Calculated properties

Formula	Symmetry	Method	k_film(633 nm)	633 nm refractive index (RI) of the film
AlGeO3	P-31m	r²SCAN with the gap of HSE06, with independent particles	0.00	1.80
Ag2CdGeTe4	I-4	r²SCAN+rVV10 with the gap of HSE06, with independent particles	1.68	2.97
Cs2In4O7	P-31m	r²SCAN+rVV10 with the gap of HSE06, with independent particles	0.00	2.02
orthorhombic LaInO3	Pnma	r²SCAN with the gap of HSE06, with independent particles	0.00	2.08
calciotantite (CaTa4O11)	-	r²SCAN+rVV10 with the gap of HSE06, with independent particles	0.00	2.13
Mg2Cd2TeSe3	C2	r²SCAN+rVV10 with the gap of HSE06, with independent particles	0.00	2.47
Sr4Cu2O7	P2_1/c	r²SCAN+rVV10 with the gap of HSE06, with independent particles	0.00	2.99
BiAuO2	P2_1/m	r²SCAN with the gap of HSE06, with independent particles	0.00	2.74
Sc2GeTe4	C2/m	r²SCAN+rVV10 with the gap of HSE06, with independent particles	1.02	5.34
rock-salt ZnO	Fm-3m	r²SCAN with the gap of HSE06, with independent particles	0.00	2.12
Mg2ZnAs2	P3m1	r²SCAN with the gap of HSE06, with independent particles	0.15	3.71
BiGeTe3	R-3	r²SCAN+rVV10 with the gap of HSE06, with independent particles	1.13	5.07
TiGe4O10	P-1	r²SCAN with the gap of HSE06, with independent particles	0.00	2.06
Ti3Sn7O20	Cmmm	r²SCAN with the gap of HSE06, with independent particles	0.00	2.11
SiSe2	Fdd2	r²SCAN with the gap of HSE06, with independent particles	0.00	2.53
Ba3Mo2O9	R-3c	r²SCAN with the gap of HSE06, with independent particles	0.00	2.17
LiInSi2O6	C2/c	r²SCAN with the gap of HSE06, with independent particles	0.00	1.68
BaCaSn	Pnma	r²SCAN with the gap of HSE06, with independent particles	2.12	3.61
Zn4Ta2O9	P-3c1	r²SCAN with the gap of HSE06, with independent particles	0.00	2.08
TiMo(PO4)3	R3c	r²SCAN with the gap of HSE06, with independent particles	0.40	1.92
CdAlSbSe	Pmn2_1	r²SCAN+rVV10 with the gap of HSE06, with independent particles	0.08	3.18
MgZn3S4	P-43m	r²SCAN with the gap of HSE06, with independent particles	0.00	2.27
MgZn4Te5	P3m1	r²SCAN with the gap of HSE06, with independent particles	0.00	2.82